Computed values

one H2 molecule on free-standing monolayer h-BN with a ten-atom hole (two fused rings) whose 8 rim atoms each carry one H, saddle-point configuration for permeation, upper denotes one of the optimized defect's two different faces
functional: r2SCAN+rVV10
pore expansion ⟨Δr∥⟩ (mean in-plane displacement of the nearest atoms, positive away from the guest): 0.03 angstrom
maximum atomic displacement Δr_max within the membrane: 0.64 angstrom
membrane deformation energy: 0.03 eV
total m_spin: 0.00 μB

one Cl2 molecule on free-standing nanoporous graphene (one C6 ring removed, 6 pore-edge C atoms replaced by O), in its well within the opening
functional: r2SCAN+rVV10
pore expansion ⟨Δr∥⟩ (mean in-plane displacement of the nearest atoms, positive away from the guest): 0.02 angstrom
maximum atomic displacement Δr_max within the membrane: 0.02 angstrom
total m_spin: 0.00 μB

one HF molecule on a defect-free, unsupported hexagonal SiO2 bilayer membrane, in its well within the opening
functional: r2SCAN+rVV10
pore expansion ⟨Δr∥⟩ (mean in-plane displacement of the nearest atoms, positive away from the guest): -0.08 angstrom
maximum atomic displacement Δr_max within the membrane: 0.18 angstrom
total m_spin: 0.00 μB

one N2 molecule on free-standing monolayer 1H-MoS2 with one Mo vacancy, at the saddle point for passage through the sheet
functional: r2SCAN+rVV10
remark: the gas bonds to the opening on its way, and may stay there
pore expansion ⟨Δr∥⟩ (mean in-plane displacement of the nearest atoms, positive away from the guest): -0.01 angstrom
maximum atomic displacement Δr_max within the membrane: 0.46 angstrom
membrane deformation energy: 1.45 eV
total m_spin: 0.00 μB